Computed values

With rev-vdW-DF2, we obtain for Al(iPr-amd)Cl adsorbed on Al/Ni-terminated NiAl(110) (iPr-amd: N,N'-diisopropylacetamidinate) a r_max(C–N), adsorbate-internal bonds of 1.46 Å and a r(Al–Cl) within the adsorbate of 2.27 Å.